DFT results

At the r2SCAN+U level, TlFe3O6 (P312) shows a magnetization M of 0.00 μ_B/atom.
According to r2SCAN+rVV10, CsNaRu2O6 (P-31m) has a magnetization M of 0.00 μ_B/atom.
According to r2SCAN+rVV10, potassium metathiosilicate (K2SiS3) (C2/m) has a magnetization M of 0.00 μ_B/atom.
According to r2SCAN meta-GGA, CsGaH4 (Pnma) has a magnetization M of 0.00 μ_B/atom.
According to r2SCAN meta-GGA, MnSiB (Fdd2) has a magnetization M of 0.00 μ_B/atom.
According to r2SCAN+rVV10, KAg3S2 (C2/m) has a magnetization M of 0.00 μ_B/atom.
At the DFT (PBE) level, Cs2RbYF6 (Fm-3m) shows a magnetization M of 0.00 μ_B/atom.
According to DFT (PBE), brownmillerite-type Sr2MnGaO5 has a magnetization M of 0.00 μ_B/atom.
At the r2SCAN meta-GGA level, MgMnNiAl (F-43m) shows a magnetization M of 1.00 μ_B/atom.
According to r2SCANh, LuTaO3(TeO3) (Pna21) has a magnetization M of 0.00 μ_B/atom.
At the DFT (PBEsol) level, Ba2VO3F3 (Cm) shows a magnetization M of 0.00 μ_B/atom.
At the r2SCAN+U level, PrMn2O5 (Pbam) (remark: 4f moments left out; the magnetic order is undecided) shows a magnetization M of 0.88 μ_B/atom.
According to HSE06 hybrid DFT, Sr3Nb2O8 (R-3m) has a magnetization M of 0.00 μ_B/atom.
At the r2SCAN meta-GGA level, GdAu2 (Pnma) shows a magnetization M of 2.46 μ_B/atom.
At the r2SCAN meta-GGA level, Rb2K2RuO4 (C2/m) (remark: the magnetic order is undecided) shows a magnetization M of 0.00 μ_B/atom.
At the DFT (PBE) level, ErTl3 (Pm-3m) (remark: 4f moments left out) shows a magnetization M of 0.00 μ_B/atom.
According to r2SCAN meta-GGA, TbPd2Cd4 (Fmmm) (remark: 4f moments left out) has a magnetization M of 0.00 μ_B/atom.
According to r2SCAN+U, Cs4Mn2PdF12 (I4_1/amd) has a magnetization M of 0.00 μ_B/atom.
At the r2SCAN meta-GGA level, Lu7Ir2Te2 (Imm2) shows a magnetization M of 0.00 μ_B/atom.
According to r2SCAN meta-GGA, CuZn2GaSe4 (I-4) has a magnetization M of 0.00 μ_B/atom.
According to DFT (PBE), K3NbSe4 (P-42_1c) has a magnetization M of 0.00 μ_B/atom.
At the r2SCAN meta-GGA level, orthorhombic La2CoO4 (Cmce) shows a magnetization M of 0.00 μ_B/atom.
According to DFT (PBE), thorium diselenide (ThSe2) (Pnma) has a magnetization M of 0.00 μ_B/atom.
According to r2SCAN meta-GGA, CrV2Se3 (P6_3/mcm) has a magnetization M of 0.67 μ_B/atom.
At the r2SCAN meta-GGA level, Sc2Zr3Pt3 (P6_3/mcm) shows a magnetization M of 0.00 μ_B/atom.
At the r2SCAN meta-GGA level, Nb2CoNiSn2 (P-4m2) shows a magnetization M of 0.00 μ_B/atom.
At the r2SCAN meta-GGA level, MgI2O8 (P2) shows a magnetization M of 0.00 μ_B/atom.
At the r2SCAN+rVV10 level, titanium nitride iodide (TiNI) (P3m1) shows a magnetization M of 0.00 μ_B/atom.
At the r2SCAN meta-GGA level, Gd2Cu2In (P4/mbm) shows a magnetization M of 3.05 μ_B/atom.
According to r2SCAN+rVV10, TlAu3Te2 (P-3m1) has a magnetization M of 0.00 μ_B/atom.
According to DFT (PBE), chromium(III) fluoride (CrF3) (R-3c) has a magnetization M of 0.00 μ_B/atom.
At the r2SCAN+U+rVV10 level, guyanaite (chromium oxyhydroxide) (Pmn2_1) shows a magnetization M of 0.00 μ_B/atom.